DFT results

MoOsIrB (space group P3̄m1, #164) by r²SCAN -> average volume per atom 13 Å^3/atom
CdZnSn₂O₆ (space group P1̄, #2) by HSEsol -> average volume per atom 12 Å^3/atom
MgScTa₂N₄ (space group P3̄m1, #164) by r²SCAN -> average volume per atom 11 Å^3/atom
CeYN₂ (space group R3̄m, #166) by PBEsol -> average volume per atom 15 Å^3/atom
Fe₅Ge₂As₂ (space group P4₂/m, #84) by r²SCAN -> average volume per atom 14 Å^3/atom
SrLaIr4 (space group R-3m) by r²SCAN -> average volume per atom 19 Å^3/atom
Rb(HNO₃)₃(NO₃) (space group P6₃, #173) by r2SCAN+rVV10 -> average volume per atom 13 Å^3/atom
LiLaMgAlN3 (space group C2/m) by HSE06 -> average volume per atom 13 Å^3/atom